Computed values

According to DFT (r2SCAN), IrRh2Pt (I-4m2) has a phonon-limited basal-plane resistivity at room temperature of 7.517 μΩ cm, a ρ_ph(300 K) along c of 8.849 μΩ cm, an electron-phonon coupling constant λ of 0.435 and an electronic mean free path at room temperature of 6.237 nm. According to DFT-LDA, CuPb2As3 (Cc) (-1.5% biaxial strain in the (010) plane) has a volume per atom of 26 Å³ per atom.